formula & symmetry & case & theory & result \\
\hline
trigonal Ca3Cu4Sr & P3m1, no. 156 & point defect Mg_{Ca} (site 3 of 3), 1 in 12 & HSE06 & energy of substitution 0.50 eV \\
monoclinic HfPtSe8Zr2 & P2/m, no. 10 & point defect Te_{Se} (next to 2 Pt and 1 Zr), 1 in 16 & r2SCAN+D3(BJ) & energy of substitution 0.35 eV \\
rhombohedral Al2Fe5 & R-3m, no. 166 & - & r²SCAN & net spin moment 1.66 μB/atom \\
orthorhombic Ge6Ta2W & C222, no. 21 & (001) surface plane, 20.1 Å film & PBEsol & DOS near EF (about ±0.2 eV) 0.500 states/eV per atom \\